r2SCAN meta-GGA run on W32Mo2N35 [No. 65] finished: shear modulus = 227 GPa, E-modulus = 563 GPa
r2SCAN+rVV10 run on Cu2MgGeSe4 [No. 82] finished: shear modulus = 25 GPa, E-modulus = 66 GPa